Computed values

[r²SCAN molecular dynamics] BN (space group F-43m), recoiling N atom, bonded to 4 B, 184-atom cell at 0 K, kicked along [-0.08 -1 -0.75], 33° from pointing at a bonded neighbour, on a line that passes 0.4 Å from the N atom 2.5 Å ahead (remark: not checked against measurements; from the kinematics of one head-on collision with a free atom): threshold Xe ion energy for any lasting displacement damage = 89.3 eV, E_min of electrons to transfer E_d (any surviving defect) = 170 keV
[r²SCAN molecular dynamics] HfO₂, primary knock-on oxygen atom, monoclinic baddeleyite, a < b < c, β = 99°, PKA coordinated by 3 Hf, 192-atom supercell at 0 K, recoil direction about 3° from [100] and 34° from the direction to a bonded neighbor, impact parameter 1.1 Å to the O atom 2.8 Å ahead (remark: this method missed its lab check in oxides; from the kinematics of one head-on collision with a free atom): threshold Xe ion energy for any lasting displacement damage = 67.1 eV, E_min of electrons to transfer E_d (any surviving defect) = 163 keV
[r²SCAN molecular dynamics] cubic GaP (space group F4̄3m, No. 216), primary knock-on phosphorus atom, primary knock-on atom with 4 bonds to Ga, directed along [0.17 -1 0.01], 48° from head-on with a bonded neighbor, aimed 1.6 Å wide of the Ga atom 4.2 Å ahead, 144-atom system at 0 K (remark: not checked against measurements; from the kinematics of one head-on collision with a free atom): threshold Xe ion energy for any lasting displacement damage = 26.5 eV, E_min of electrons to transfer E_d (any surviving defect) = 194 keV
[r²SCAN molecular dynamics] AlF₃, primary knock-on aluminum atom, α-AlF₃, 6 F neighbours, 176-atom supercell at 0 K, PKA direction [0.3 0.7 -1 0.59], 9° from the closest bond direction, impact parameter 0.3 Å with the F atom 1.8 Å ahead (remark: not checked against measurements; from the kinematics of one head-on collision with a free atom): threshold Xe ion energy for any lasting displacement damage = 114 eV, E_min of electrons to transfer E_d (any surviving defect) = 524 keV
[r²SCAN molecular dynamics] MoS₂, primary knock-on sulfur atom, 2H polytype, coordination 3 to Mo, 150-atom box at 0 K, r2SCAN+rVV10-relaxed lattice, recoil direction about 3° from [0001], 47° away from a neighbour bond, impact parameter 0.2 Å relative to the S atom 3.1 Å ahead (remark: not checked against measurements; from the kinematics of one head-on collision with a free atom): threshold Xe ion energy for any lasting displacement damage = 49.3 eV, E_min of electrons to transfer E_d (any surviving defect) = 341 keV
[r²SCAN molecular dynamics] Si2N2O, recoiling N atom, sinoite structure, axes c < b < a, bonded to 3 Si, 200-atom cell at 0 K, kicked about 3° off the line of one of its bonds, away from that neighbour, 60° from pointing at a bonded neighbour, 14° from the c axis, on a line that passes 1.1 Å from the N atom 2.5 Å ahead (remark: this method missed its lab check in oxides; from the kinematics of one head-on collision with a free atom): threshold Xe ion energy for any lasting displacement damage = 43.1 eV, E_min of electrons to transfer E_d (any surviving defect) = 88.1 keV